NbPt2Zn (space group P4/mmm) by r²SCAN → 4d orbital population per Nb atom (occupied states) 4.2, DOS-weighted average of E − EF over occupied Nb 4d states -2.81 eV, 5d orbital population per Pt atom (occupied states) 9.0, DOS-weighted average of E − EF over occupied Pt 5d states -4.02 eV, 3d orbital population per Zn atom (occupied states) 10, DOS-weighted average of E − EF over occupied Zn 3d states -7.65 eV
RhPt12Sn3 (space group P4/mmm) by r²SCAN → 4d orbital population per Rh atom (occupied states) 8.1, DOS-weighted average of E − EF over occupied Rh 4d states -2.78 eV, 5d orbital population per Pt atom (occupied states) 9.0, DOS-weighted average of E − EF over occupied Pt 5d states -3.45 eV, 5s orbital population per Sn atom (occupied states) 1.4, DOS-weighted average of E − EF over occupied Sn 5s states -8.35 eV